First-principles data

DFT-HSE06 predicts that the (010) surface of InGa3PAs3 (P1) (8.1 Å film) has a calculated minimum direct band gap of 1.970 eV. DFT-HSE06 predicts that rhombohedral AlGa4As4Sb (R3m) has a calculated minimum direct band gap of 0.446 eV. DFT-r2SCAN predicts that the (100) surface plane of orthorhombic In5P2AsSb2 (Imm2) (film thickness 6.5 Å) has a calculated minimum direct band gap of 0.886 eV. BEEF-vdW gives monoclinic Al6P5Sb (C2) a calculated minimum direct band gap of 1.382 eV. HSE06+D3(BJ) predicts that a freestanding sheet of monoclinic RhSbS3 (P21/m) (2-layer stack) has a calculated minimum direct band gap of 1.157 eV. DFT-HSE06 predicts that orthorhombic Zn3Hg2Se5 (Imm2) has a calculated minimum direct band gap of 1.096 eV. DFT-HSE06 predicts that the (100) surface plane of tetragonal SnMgNa2Se4 (I-4) (film thickness 17.2 Å) has a calculated minimum direct band gap of 2.627 eV. DFT-HSE06 predicts that the (100) surface plane of tetragonal BiAgBa (P4/nmm) (film thickness 7.5 Å) has a calculated minimum direct band gap of 0.580 eV. GW (G0W0@r²SCAN) gives cubic CoAsTe (P213) a calculated minimum direct band gap of 1.206 eV. HISS predicts that the (100) surface plane of tetragonal AlIn4PAs4 (I-4m2) (film thickness 6.3 Å) has a calculated minimum direct band gap of 1.616 eV. HSE12s+SOC gives the (010) surface plane of monoclinic Bi2ZnO4 (C2/m) (film thickness 5.1 Å) a calculated minimum direct band gap of 2.816 eV. evGW0@r²SCAN gives a freestanding sheet of rhombohedral Al2B4N5P (R3) (1-layer) a calculated minimum direct band gap of 4.109 eV. DFT-HSE06 gives the (11-20) surface plane of hexagonal HgCaO2 (P63/mmc) (film thickness 8.9 Å) a calculated minimum direct band gap of 3.696 eV. HSE03 gives rhombohedral Li2KAsBr6 (R-3) a calculated minimum direct band gap of 3.891 eV. HISS gives the (100) surface plane of orthorhombic Rb4FrH5 (Immm) (film thickness 4.2 Å) a calculated minimum direct band gap of 3.641 eV. HSE12 gives the (010) surface plane of monoclinic CdMgSSe (Pm) (film thickness 18.7 Å) a calculated minimum direct band gap of 3.198 eV.